Computed values

DFT (r2SCAN) gives TiVRh$_{6}$ in P4/mmm a field gradient Vzz (Ti) of 0.15 ×10²¹ V/m², a field gradient's asymmetry (Ti) of 0.00, a quadrupole coupling size (Ti) of 0.910 MHz, a highest NQR line (Ti) of 0.195 MHz, a field gradient Vzz (V) of -0.05 ×10²¹ V/m² and a field gradient's asymmetry (V) of 0.00.
DFT (r2SCAN) gives As₂LaNi₂Sr in P3̄m1, No. 164 a field gradient Vzz (As) of -4.77 ×10²¹ V/m², a field gradient's asymmetry (As) of 0.00, a quadrupole coupling size (As) of 35.9 MHz and a highest NQR line (As) of 17.9 MHz.
DFT (r2SCAN) predicts that ZrTi5Ni6 in Cmmm has a field gradient Vzz (Zr) of -4.70 ×10²¹ V/m², a field gradient's asymmetry (Zr) of 0.04, a quadrupole coupling size (Zr) of 20.0 MHz and a highest NQR line (Zr) of 6.00 MHz.
DFT (r2SCAN) predicts that Cs$_{2}$H$_{2}$As$_{2}$O$_{7}$ in C2/c has a field gradient Vzz (Cs) of 4.49 ×10²¹ V/m², a field gradient's asymmetry (Cs) of 0.12, a quadrupole coupling size (Cs) of 0.372 MHz, a highest NQR line (Cs) of 0.080 MHz, a field gradient Vzz (H) of 2.12 ×10²¹ V/m² and a field gradient's asymmetry (H) of 0.20.